Compound & Case & Theory & Remark & Result \\
\hline
perfect crystal of bcc Mo & tension normal to (114) at 0 K, lateral lattice fixed, no shear, smallest cell so no slip is possible, tensile stress positive & r²SCAN & - & normal stress σ at a strain of 30% 41.5 GPa; normal stress σ at a strain of 33% 41.2 GPa \\
anatase TiO2 with 1 Sr for Ti and 1 O vacancy in 16 formula units & lowest arrangement found, stress-free, space group Pm, the ideal anatase cell's axes a ≤ b, single domain at 0 K and fixed strain & r2SCAN+rVV10 with PBEsol's Born charges and ε∞ & this method missed its lab check; the cell is polar, so this may be a frozen ferroelectric's response & differential permittivity along b averaged over fields from −1 to +1 MV/cm 58.2; b-axis polarization induced by an electric field of 1 MV/cm 5.07 μC/cm2; stored energy density at 1 MV/cm along the b axis 2.43 J/cm³ \\
InAs:Sn (F-43m, N_Sn = 2.8×10²⁰ cm⁻³, 1.56% of In sites) & neutral dopants in a periodic supercell, lattice constants fixed at the undoped r2SCAN+rVV10 values, without SOC & LAK on r2SCAN geometries & the same calculation in HSE06 missed its lab check & computed electron-induced band gap change in the pristine host (jellium model, equal carrier density) -0.004 eV \\
β-Si3N4(0001) with 6.0 NH2 and 6.0 NH per nm² & reaction N-HfCl2(NH2)* + NH3 → N-HfCl(NH2)2* + HCl (co-reactant's ligand exchange; following N-H* + HfCl4 → N-HfCl3* + HCl and then N-HfCl3* + NH3 → N-HfCl2(NH2)* + HCl; the grafted Hf is bonded to one N and three NH2 of the surface), 1.50 nm² cell & transition-state theory on RPBE//r2SCAN+rVV10 & r2SCAN+rVV10 missed its lab check on barriers; the products lie above the transition state & base-10 logarithm of the per-site rate (s⁻¹, per free site) of barrier crossing from the gas at 1 Torr and 100 °C -8.9; base-10 logarithm of the per-site rate (s⁻¹, per free site) of barrier crossing from the gas at 1 Torr and 200 °C -6.6; base-10 logarithm of the per-site rate (s⁻¹, per free site) of barrier crossing from the gas at 1 Torr and 300 °C -5.0; base-10 logarithm of the per-site rate (s⁻¹, per free site) of barrier crossing from the gas at 1 Torr and 400 °C -3.9; decadic logarithm of the kinetic constant in 1/s for an intermediate crossing the barrier at 100 °C -0.6; decadic logarithm of the kinetic constant in 1/s for an intermediate crossing the barrier at 200 °C 2.2 \\